Simulation summary

compound  space group  case  method  remark  result
CoZrC  P$\bar{6}$2m  (10$\bar{1}$0) face, 10.3-Å-thick slab  DFT (r2SCAN)  -  surface energy per unit area 2.30 J/m²
Zn$_3$Hg$_2$SeS$_3$Te  Pm  -  DFT (PBEsol)  -  E$_{form}$ -0.42 eV per atom
Cu$_2$SiS$_3$  -  (010) surface slab, with a thickness of about 11 Å, orientation given in the ordered crystal's own axes  DFT (PBEsol)  -  calculated bandgap energy 0.30 eV
InMoO$_4$  Cmmm  -  PET-OMat-S (machine-learned potential)  -  average volume per atom 12.5 Å³/atom
Ni$_4$Ti$_3$  R$\bar{3}$  Rh substituting for Ti, 1 of 12 replaced  DFT (PBEsol)  -  substitution energy 0.35 eV
Al$_3$Pd$_2$PtZr$_3$  P$\bar{6}$2m  -  DFT (r2SCAN)  -  mean density of states in a window of roughly ±0.2 eV centred on E$_F$ 0.647 states/eV per atom
GaIn$_2$BAs$_4$  Pmm2  C substituting for As (next to 2 B), 1 of 16 replaced  hybrid DFT (HSE06)  doubtful: it includes the strain energy of another functional's geometry  substitution energy 2.10 eV
MoTiC  R3m  N substituting for C (site 2 of 2), 1 of 8 replaced  HSE12  -  mean density of states in a window of roughly ±0.4 eV centred on E$_F$ 0.385 states/eV per atom
CdTa$_5$S$_{12}$  P31m  intermediate pair configuration  r2SCAN+D3(BJ)  -  mean density of states in a window of roughly ±0.4 eV centred on E$_F$ 0.320 states/eV per atom
BaSr  -  (10-10) film, about 11 Å thick, with Cs for the outermost Ba  DFT (PBEsol)  -  mean density of states in a window of roughly ±0.2 eV centred on E$_F$ 1.680 states/eV per atom
Mn$_2$LaBSi$_2$  P4/mmm  neutral Si antisite on the B site, 24-site supercell  DFT (r2SCAN)  doubtful: the cells may be in different spin or electronic states, so their differences needn't come from the stated change  mean density of states in a window of roughly ±0.4 eV centred on E$_F$ 0.421 states/eV per atom; spin polarisation in the vicinity of the Fermi level 11.54 %; total spin moment m$_s$ of the cell 6.887 Bohr magnetons; maximum local spin moment 1.285 Bohr magnetons
AuRh$_4$Ti$_3$  R$\bar{3}$m  (10$\bar{1}$0) face, 5.0-Å-thick slab  HISS  -  mean density of states in a window of roughly ±0.2 eV centred on E$_F$ 0.440 states/eV per atom